Computed values

- Al$_{3}$GaAs$_{4}$ (P$\bar{4}$3m): HSE06 theoretical minimum direct energy gap 2.097 eV; vs expt.: Ga0.25Al0.75As (alloy, F-43m): smallest direct gap 2.42 eV (300 K, Schottky barrier photoresponse)
- Cd$_{2}$MgS$_{2}$Se (I$\bar{4}$m2): HSE06 theoretical minimum direct energy gap 2.438 eV